Simulation summary

When a free-standing (100) film of 4 cation layers cut from polar orthorhombic (Pca21) HfO2 (polar axis c, with 2 H2O taken up on each face per 25 Å² cell) is calculated with r2SCAN+rVV10 (remark: not checked against measurements; sensitive to the arrangement of H; the k-mesh can miss a band edge), the Eea relative to the bulk conduction-band edge (mean of both sides) is 1.25 eV.

We ran one-shot HSE06 on r2SCAN+rVV10 orbitals and geometries on a slab model of the orthorhombic Pca21 Hf0.5Zr0.5O2 (010) surface (free-standing, 8 cation layers) (polar axis c, Hf and Zr in alternate planes, with 2 H2O taken up on each face per 27 Å² cell) (remark: not checked against measurements; sensitive to the arrangement of H; the k-mesh can miss a band edge) and found that its Eea relative to the bulk conduction-band edge (mean of both sides) is 2.16 eV.

When a free-standing (001) film of 6 cation layers cut from non-polar orthorhombic (Pbcn) ZrO2 (indexed on a 5.0 × 5.6 × 5.2 Å cell, with 1 H2O taken up on each face per 28 Å² cell) is calculated with HSE06 on r2SCAN+rVV10 geometries (remark: not checked against measurements; the Pbcn crystal isn't quite a minimum; it may have no barrier to the lower form; sensitive to the arrangement of H; only metastable; the k-mesh can miss a band edge), the depth of the conduction band minimum below the vacuum level, averaged over both faces is 1.56 eV.

When a free-standing (100) film of 3 cation layers cut from α-PbO2-type (Pbcn) SnO2 (indexed on a 4.7 × 5.7 × 5.2 Å cell, bare) is calculated with r2SCAN+rVV10 (remark: not checked against measurements; the k-mesh can miss a band edge), the Eea relative to the bulk conduction-band edge (mean of both sides) is 6.84 eV.